DFT results

Calculations on the aqueous equilibrium [NbO(OH)4(H2O)]⁻ + C2H5NO2 ⇌ [NbO(C2H4NO2)(OH)3]⁻ + 2 H2O (ligand, in any protonation state: glycinate) with DLPNO-CCSD(T)/CBS//B3LYP-D4 plus ωB97M-V/SMD solvation with no outer waters (remark: not checked against measurements, and ωB97M-V/SMD's mean absolute error on binding constants is 8.1 log units) yield a decadic logarithm of Keq at 25 °C of 7.0.
Calculations on [B(OH)₃](aq) + C₆H₆O₂(aq) = [B(C₆H₅O₂)(OH)₂](aq) + H₂O (ligand, in any protonation state: catecholate) with PBE0-D3(BJ)/SMD//B3LYP-D4 with no outer waters (remark: not checked against measurements, and ωB97M-V/SMD's mean absolute error on binding constants is 8.1 log units) yield a decadic logarithm of Keq at 25 °C of -4.8.